formula  symmetry  case  method  result
(110) HgGd surface  Pm-3m  -  RPBE  adsorption energy of N by RPBE -1.20 eV
PdGe64  R-3m  hydrogen interstitial (H_i)  r2SCAN meta-GGA  binding energy of one added H atom -1.11 eV; volume that one added H atom takes up 2.2 Å³; change of the cell's net moment with one H atom added 0.53 μB
LuRbSe2  R-3m  -  r2SCAN meta-GGA  formation energy -2.0 eV/atom
K5BrCl4  R-3m  -  r2SCAN meta-GGA  bulk modulus 18 GPa